Calculated properties

Formula; Space group; Theory; Result
CaMn₂B₆; Immm, no. 71; r2SCAN; largest on-site spin moment (sphere-integrated) 2.09 μB
CaLaMnMoO₆; Pc, no. 7; r2SCAN+U; "largest on-site spin moment (sphere-integrated) 4.12 μB; energy of the most stable non-altermagnetic spin configuration with respect to the most stable altermagnetic one -5.2 meV per magnetic atom"
Ca₂CoTiO₆; P2₁/c, no. 14; r2SCAN+U; "largest on-site spin moment (sphere-integrated) 0.96 μB; energy of the most stable non-altermagnetic spin configuration with respect to the most stable altermagnetic one -0.9 meV per magnetic atom"
FrCr₅S₈; C2/m, no. 12; r2SCAN; largest on-site spin moment (sphere-integrated) 2.76 μB
CsGd(NH₂)₄; Cc, no. 9; r2SCAN; "largest on-site spin moment (sphere-integrated) 6.89 μB; mean spin splitting ⟨ΔE_s⟩ of the filled bands (topmost 1 eV) 0.006 eV; mean spin-splitting energy over the first 1 eV of the unoccupied bands 0.002 eV"
LiLa₂NpS₆; P2₁/c, no. 14; r2SCAN; "largest on-site spin moment (sphere-integrated) 2.31 μB; energy of the most stable non-altermagnetic spin configuration with respect to the most stable altermagnetic one -0.9 meV per magnetic atom"
Zr₂MnIr₃; R3̄m, no. 166; r2SCAN; largest on-site spin moment (sphere-integrated) 3.21 μB
C12H8MnN10; P-1; r2SCAN+rVV10; largest on-site spin moment (sphere-integrated) 4.18 μB
Ba₂Mn₂PO₃F₇; P2₁/c, no. 14; r2SCAN+U; "largest on-site spin moment (sphere-integrated) 4.19 μB; energy of the most stable non-altermagnetic spin configuration with respect to the most stable altermagnetic one -1.3 meV per magnetic atom"
ScPaCl6; C2/m; r2SCAN+rVV10; largest on-site spin moment (sphere-integrated) 1.26 μB
Y₅CoGa₂; Pbam, no. 55; r2SCAN; "largest on-site spin moment (sphere-integrated) 1.31 μB; energy of the most stable non-altermagnetic spin configuration with respect to the most stable altermagnetic one -0.7 meV per magnetic atom"
Ca₂Fe₃B₅; C2, no. 5; r2SCAN; largest on-site spin moment (sphere-integrated) 1.62 μB
VCo₄Zn₃; I4/mmm, no. 139; r2SCAN; "largest on-site spin moment (sphere-integrated) 1.30 μB; energy of the most stable non-altermagnetic spin configuration with respect to the most stable altermagnetic one -45 meV per magnetic atom"
NaBeMnSe₃; Cmcm, no. 63; r2SCAN; "largest on-site spin moment (sphere-integrated) 3.88 μB; energy of the most stable non-altermagnetic spin configuration with respect to the most stable altermagnetic one -92 meV per magnetic atom"
Na₄RuN₃; Cc, no. 9; r2SCAN; "largest on-site spin moment (sphere-integrated) 0.31 μB; mean spin splitting ⟨ΔE_s⟩ of the filled bands (topmost 1 eV) 0.012 eV; mean spin-splitting energy over the first 1 eV of the unoccupied bands 0.055 eV; energy of the most stable non-altermagnetic spin configuration with respect to the most stable altermagnetic one 0.3 meV per magnetic atom"
C15 ZrV₂; Fd3̄m, no. 227; r2SCAN; "largest on-site spin moment (sphere-integrated) 1.18 μB; mean spin splitting ⟨ΔE_s⟩ of the filled bands (topmost 1 eV) 0.085 eV; mean spin-splitting energy over the first 1 eV of the unoccupied bands 0.11 eV; highest degree of spin polarisation of an electric current 17 %; energy of the most stable non-altermagnetic spin configuration with respect to the most stable altermagnetic one 0.4 meV per magnetic atom"
MnCu₄Zn; P4/mmm, no. 123; r2SCAN; largest on-site spin moment (sphere-integrated) 3.84 μB
Ca₅MnN₅; Pbcm, no. 57; r2SCAN; "largest on-site spin moment (sphere-integrated) 1.51 μB; energy of the most stable non-altermagnetic spin configuration with respect to the most stable altermagnetic one -8.6 meV per magnetic atom"
TaFe2Pt9; P4/mmm; r2SCAN; largest on-site spin moment (sphere-integrated) 3.61 μB
BaMn₂AsN₂; P1̄, no. 2; r2SCAN; "largest on-site spin moment (sphere-integrated) 1.93 μB; energy of the most stable non-altermagnetic spin configuration with respect to the most stable altermagnetic one -242 meV per magnetic atom"
Mn₂Pd₃Au₂; C2/m, no. 12; r2SCAN; largest on-site spin moment (sphere-integrated) 4.20 μB
NiPt₅; Cmmm, no. 65; r2SCAN; largest on-site spin moment (sphere-integrated) 1.20 μB
BiMnF₅; C2/c, no. 15; r2SCAN+U; "largest on-site spin moment (sphere-integrated) 4.27 μB; mean spin splitting ⟨ΔE_s⟩ of the filled bands (topmost 1 eV) 0.009 eV; mean spin-splitting energy over the first 1 eV of the unoccupied bands 0.043 eV; energy of the most stable non-altermagnetic spin configuration with respect to the most stable altermagnetic one -0.1 meV per magnetic atom"
Ti₂CoIr₂PdAl₂; P4̄m2, no. 115; r2SCAN; largest on-site spin moment (sphere-integrated) 1.58 μB